Cu2RbFrTe2 (Cm), (010) face, 6.5 Å slab by HSE06 -> valence band maximum below the vacuum level 4.39 eV
Al2Ga3N3P2 (R3m), (11-20) face, 5.1 Å slab by r²SCAN -> surface energy 0.94 J/m^2
L12 FeNi3 (Pm-3m), Ga substituting for Fe, substitution level 1/8 by LDA -> density of states within about 0.4 eV of the Fermi energy 0.949 states/eV per atom, spin polarization ratio near the Fermi energy -50.50 %, total spin magnetic moment of the cell 32.63 Bohr magnetons, highest spin moment of any atom 2.756 Bohr magnetons
Hg2CdTe3 (Cc) by r²SCAN -> smallest interatomic separation 2.837 Å
InCuAu3 (Pmmn) by PBEsol (remark: without LO-TO splitting) -> maximum zone-center phonon frequency (no LO-TO splitting) 205 cm-1
Zn4CdS2Te3 (Cm), (010) face, 8.3 Å slab by HSE06 -> valence band maximum below the vacuum level 6.10 eV
Ge7S3SeTe3 (P1), neutral S interstitial, 70-atom supercell, elemental reference states by optB88-vdW (remark: doubtful: it includes the strain energy of another functional's geometry) -> E_f 1.14 eV
W2RhCo (I4/mmm), Al substituting for Co, 1 in 8 by HSE06 -> density of states within about 0.4 eV of the Fermi energy 0.402 states/eV per atom